Simulation summary

Within PET-OMAD-S (machine-learned potential), Ti₃Nb₂N₅ [R3̄m] (+0.8% (101̄0) biaxial strain) is found to have a volume of 9.9 Å³ per atom.